First-principles data

Task: estimate the RPA@r2SCAN result for SnSSe (space group Ima2) (ordered Ima2 structure with 57% unlike-atom pairs).
Answer: ΔE relative to the Ima2 ordered structure (71% unlike pairs) -3.677 meV per atom